DFT results

Calculations on a surface Ga atom (bonded to 3 O, and to Cl of the adsorbate; 0.2 Å below the adsorbate-free surface's top heavy atom) beside reacted AlMe2Cl (split into CH3AlCl (on Ga and O) and CH3 (on Ga)) on beta-Ga₂O₃ (010) (clean surface) (θ = 0.73 nm⁻²) with HSE06 ΔSCF on r2SCAN+rVV10 geometries (remark: its lab check passed, but had no case like this; the surface is metastable, as it has a lower form; its calibration, in a metal, may not carry over; other products may be lower) yield a Ga 2p3/2 BE (vs. E_vac of the adsorbate-free surface, one-point calibration to experiment) of 1123.33 eV.

Calculations on Zn on Ga's site next to a vacancy of N in wurtzite GaN (space group P63mc) (net spin 0 μB at charge +2 and 1 μB at charge +1) with DD-r2SCAN (remark: one charge is never the lowest (negative U); such values missed their lab check) yield a PL FWHM (0 K, electron capture, initial charge +2) of 0.41 eV.

With PBEsol ΔSCF on HSE06 geometries, we obtain for a Si atom (bonded to 3 N at 1.60 to 1.68 Å; 2.1 Å from the defect's centre; 6.6 Å into the amorphous Si3N4 from the interface) at an N vacancy (charge 0; spin moment 1 μB; 6.2 Å into the amorphous Si3N4 from the interface) in a stack of SiO2 on Si3N4 (remark: atoms' shifts narrowly missed their lab check; one small model of the interface; the mean of any spin-split line; the frozen core made Si's shifts 12% too large in test molecules) a Si 2p BE shift (reference: mean peak position inside the amorphous Si₃N₄, defect absent) of -0.23 eV.

Calculations on a shorted capacitor of wurtzite Al0.67Sc0.33N (0001) between Ti-ended TiN(111) electrodes (8 cation planes thick, ordered alloy with zigzag chains of the rarer cation, rock-salt TiN strained to fit the film, abrupt single-domain model, with Sc in place of all the outermost cations at its top interface, polarized toward the top interface) with LDA on r2SCAN+rVV10 geometries (remark: not checked against measurements; the electrode is strained by up to 5.6%) yield an out-of-plane electric field E_film (negative if opposed to the polarization P) of 4.2 MV/cm.